Calculated properties

ZrNiCu (space group I4mm); r2SCAN meta-GGA; shear modulus: 53.4 GPa; Young's modulus: 143 GPa; Poisson ratio: 0.34; density: 8.01 g/cm³; hydrostatic bulk modulus: 150 GPa; universal anisotropy index: 0.97
Sr2MgWO6 (space group Fm-3m); r2SCAN meta-GGA; shear modulus: 93.5 GPa; Young's modulus: 231 GPa; Poisson ratio: 0.24; density: 6.43 g/cm³; hydrostatic bulk modulus: 146 GPa; universal anisotropy index: 0.01
GaSb3Ta2 (space group P-4m2, #115); r2SCAN meta-GGA; shear modulus: 83.4 GPa; Young's modulus: 205 GPa; Poisson ratio: 0.23; density: 10.8 g/cm³; hydrostatic bulk modulus: 127 GPa; universal anisotropy index: 0.27
AuCuGa2Se4 (space group I-42m, #121); r2SCAN meta-GGA; shear modulus: 21.1 GPa; Young's modulus: 57.1 GPa; Poisson ratio: 0.36; density: 6.42 g/cm³; hydrostatic bulk modulus: 66.4 GPa; universal anisotropy index: 0.29
AuOSc3 (space group I4/mcm, #140); r2SCAN meta-GGA; shear modulus: 72.1 GPa; Young's modulus: 180 GPa; Poisson ratio: 0.25; density: 6.97 g/cm³; hydrostatic bulk modulus: 121 GPa; universal anisotropy index: 0.04
Ag5Co3F12 (space group P-62m, #189); r2SCAN+U; shear modulus: 18.0 GPa; Young's modulus: 49.6 GPa; Poisson ratio: 0.38; density: 5.87 g/cm³; hydrostatic bulk modulus: 67.2 GPa; universal anisotropy index: 0.15
TaW4 (space group I4/m, #87); r2SCAN meta-GGA; shear modulus: 137 GPa; Young's modulus: 355 GPa; Poisson ratio: 0.30; density: 18.7 g/cm³; hydrostatic bulk modulus: 296 GPa; universal anisotropy index: 0.05; vs observed: Ta0.2W0.8 (alloy, Im-3m): Young's modulus = 321 GPa (polycrystal, powder metallurgy, read from smoothed curve)
Sb3SeSn4 (space group Cmmm, #65); r2SCAN+rVV10; shear modulus: 29.1 GPa; Young's modulus: 75.1 GPa; Poisson ratio: 0.29; density: 6.85 g/cm³; hydrostatic bulk modulus: 59.8 GPa; universal anisotropy index: 1.4
CoCrFeGe (space group Imm2, #44); r2SCAN meta-GGA; shear modulus: 94.8 GPa; Young's modulus: 239 GPa; Poisson ratio: 0.26; density: 8.43 g/cm³; hydrostatic bulk modulus: 168 GPa; universal anisotropy index: 1.5
IrSr4 (space group Fdd2, #43); r2SCAN meta-GGA; shear modulus: 9.5 GPa; Young's modulus: 24.2 GPa; Poisson ratio: 0.27; density: 4.04 g/cm³; hydrostatic bulk modulus: 17.3 GPa; universal anisotropy index: 0.16
MoSiTi2 (space group P4/mmm, #123); r2SCAN meta-GGA; shear modulus: 91.9 GPa; Young's modulus: 235 GPa; Poisson ratio: 0.28; density: 6.10 g/cm³; hydrostatic bulk modulus: 176 GPa; universal anisotropy index: 0.56
CrFe3Nb2 (space group R-3m, #166); r2SCAN meta-GGA; shear modulus: 86.5 GPa; Young's modulus: 221 GPa; Poisson ratio: 0.28; density: 8.26 g/cm³; hydrostatic bulk modulus: 167 GPa; universal anisotropy index: 0.14